DFT results

At the PBEsol level, LiGaH4 (Cmcm) shows a pressure coefficient of the mean refractive index of 92.34 10⁻³ per GPa, a maximum stress-optic constant C of 33.03 per TPa and a max. Brillouin FOM (n⁷p²/ρv) of 1617.1 10⁻⁹ m² s/kg. According to r2SCAN+rVV10, H3 I1 Sr2 (P-3m1, No. 164) has a pressure coefficient of the mean refractive index of 14.97 10⁻³ per GPa, a maximum stress-optic constant C of 14.84 per TPa, a highest AO figure of merit for longitudinal acoustic waves of 10.8 10⁻¹⁵ s³/kg and a max. Brillouin FOM (n⁷p²/ρv) of 293.2 10⁻⁹ m² s/kg.